Simulation summary

Q: What does DFT-PBEsol give for Bi2AlRuO6 in R-3?
A: The mass density is 9.291 g/cm3, the ⟨dNN⟩ is 2.021 Å, the a is 5.591 Å, the unit-cell edge length c is 12.72 Å, the Ru–neighbour distance averaged over the 6 closest atoms is 2.050 Å and the Al–neighbour distance averaged over the 6 closest atoms is 1.913 Å.

Q: What does DFT-PBE give for Ti2NbVO8 in Immm?
A: The mass density is 4.661 g/cm3, the ⟨dNN⟩ is 1.979 Å, the a is 5.964 Å, the lattice parameter b is 6.595 Å, the unit-cell edge length c is 6.659 Å and the V–neighbour distance averaged over the 6 closest atoms is 1.998 Å.